Simulation summary

| Compound | Space group | System | Method | Remark | Result |
|---|---|---|---|---|---|
| Sr2YBiSe5 | P-1 | - | r²SCAN | - | heat of formation -1.77 eV atom⁻¹ |
| Ba2MnAlN3 | P2_1, no. 4 | - | r²SCAN | - | heat of formation -0.84 eV atom⁻¹ |
| ZnTe | Pnma, no. 62 | - | r²SCAN | - | magnetization M 0.00 Bohr magnetons per atom |
| Mn4Pd3Zn | Pmmm, no. 47 | (112) slab | r²SCAN | - | specific surface energy 1.46 J m-2 |
| GdZrO4 | P1, no. 1 | - | r²SCAN | - | heat of formation -3.37 eV atom⁻¹ |
| CuGa2VN4 | P222_1, no. 17 | - | r²SCAN | - | theoretical density 5.78 g/cc; energy relative to competing phases 92 meV per atom; atomisation energy per atom 4.75 eV atom⁻¹ |
| YCrCoSi2 | P4/nmm | - | r²SCAN | - | shear modulus 92 GPa; Young modulus 222 GPa |
| Er4Mn3Rh13B4 | Amm2 | - | r²SCAN | 4f moments left out | maximum magnetic moment on an individual atom 3.65 μB; saturation magnetization 0.00 T; spin polarization ratio at the Fermi energy (absolute value) 0.00 %; energy of the lowest non-ferromagnetic order relative to the ferromagnetic state -90 meV per magnetic atom |